First-principles data

Within hybrid DFT (HSE06), MgNi2Si2 (Cmcm) is found to have a density of electronic states g(E) within roughly 0.4 eV on either side of the Fermi level of 0.223 states/eV per atom.

Within MEAM (force field), 3C-SiC (F-43m) is found to have an energy difference ΔE with respect to the P63mc phase of -4.27 meV atom⁻¹.

Within AM05, AgAl2Te4 (P-42m) is found to have a density of electronic states g(E) within roughly 0.2 eV on either side of the Fermi level of 0.463 states/eV per atom.

Within DFT (r2SCAN), InAg₂RhLa₄ (R3̄m) (+3% isotropic strain within the (0001) plane) is found to have a density of electronic states g(E) within roughly 0.2 eV on either side of the Fermi level of 0.772 states/eV per atom, an energy difference ΔE with respect to the unstrained lattice of 13.30 meV atom⁻¹ and a mean in-plane stress σ_∥ (positive = tensile) of 2.517 GPa.

Within DFT (r2SCAN), ferroelectric LiTaO3 (R3c) (+2.25% shear strain between [0001] and [11-20]) (remark: doubtful) is found to have a m_h* (harmonic average over directions) of 2.100 mₑ.

SnPbO₃ (P4/mbm) was studied in DFT (r2SCAN), where its median optical excitation energy equals 6.823 eV.

AgMo (R3̄m) was studied in DFT (LDA), where its volume equals 15.4 Å³/atom.

Within DFT (r2SCAN), Cr₃Nb₃C₂N₄ (P3m1) is found to have a total magnetic moment per atom of 0.58 Bohr magnetons per atom.

Within MACE-MPA-0 (machine-learned potential), InCrF₆ (R3̄) is found to have an elastic modulus C44 of 41.32 GPa, a ν_VRH of 0.111, a longitudinal acoustic velocity (polycrystalline average) of 4.140 km s⁻¹, a transverse wave speed c_T in a polycrystalline solid of 2.739 km s⁻¹ and a Debye temperature from elastic constants of 366.2 K.

Ag₂MgGeTe₄ (Fmm2) was studied in DFT (r2SCAN), where its volume equals 31.9 Å³/atom.

Zn₂Cd₃MgTe₆ (Cm) was studied in SCAN+rVV10, where its computed minimum direct energy gap equals 1.189 eV.

Within DFT-PBEsol, Ir₆CrTa (P4/mmm) is found to have an elastic modulus C44 of 276.3 GPa, a ν_VRH of 0.234, a longitudinal acoustic velocity (polycrystalline average) of 5.642 km s⁻¹, a transverse wave speed c_T in a polycrystalline solid of 3.325 km s⁻¹ and a Debye temperature from elastic constants of 454.1 K.

Bi₂CaHg₂Na₂ (R3̄m) was studied in HISS, where its volume equals 30.3 Å³/atom.

Mo₂NbSnS₈ (P6̄m2) was studied in HSE06+D3(BJ), where its ΔE_f equals -0.83 eV per atom.

Within hybrid DFT (HSE06), Ag₂InYBa₂S₂Se₄ (C2/m) (-0.75% axial strain in the [100] direction) is found to have an effective mass of electrons of 0.24 mₑ.

HfSn₄S₄Se₆ (P3m1) (constrained to the Sn₄GeS₄Se₆ lattice) was studied in HSE06+D3, where its computed E_gap equals 1.33 eV.

Within MACE-MPA-0 (machine-learned potential), ScAg₂NaCl₆ (R3) is found to have a Hill shear modulus of 7.33 GPa, a VRH Young's modulus of 19.92 GPa, an elastic modulus C11 of 35.85 GPa, an elastic modulus C12 of 20.39 GPa, an elastic modulus C13 of 16.53 GPa and an elastic modulus C33 of 33.11 GPa.

Within LAK, CrAu5 (C2/m) (remark: doubtful: it includes the strain energy of another functional's geometry) is found to have a ΔE_f of 0.03 eV per atom.

Within hybrid DFT (HSE06), VNaN₂ (Fd3̄m) is found to have a ν_VRH of 0.413, a longitudinal acoustic velocity (polycrystalline average) of 7.680 km s⁻¹, a transverse wave speed c_T in a polycrystalline solid of 2.950 km s⁻¹ and a Debye temperature from elastic constants of 388.9 K.

Within DFT (LDA), TlAuBr₄ (C2/m) (remark: doubtful: it includes the strain energy of another functional's geometry) is found to have a ΔE_f of -0.61 eV per atom.

Within DFT (r2SCAN), PtZrSb (Pnma) (remark: doubtful: it relaxed to a cell whose proportions differ from the given one's by over 8%) is found to have an incompressibility of 144 GPa.

GaIn₃Mg₂O₈ (R3̄m) was studied in r²SCAN0, where its computed E_gap equals 4.87 eV.

Within SevenNet-l3i5 (machine-learned potential), Ag (Fm-3m) is found to have an incompressibility of 93 GPa. Measurements on it find a bulk modulus of 101 GPa.

AlIn₃As₂Sb₂ (Amm2) (constrained to the In₃AlP₂Sb₂ lattice) was studied in DFT (r2SCAN), where its mean nearest-neighbour distance equals 2.568 Å and its ⟨d_NN⟩ (As site, 4-fold coordination) equals 2.593 Å.